Calculations on ordered Sc0.75Ga0.25N in #47 with DFT-PBEsol yield a heat of formation of -1.5 eV/atom.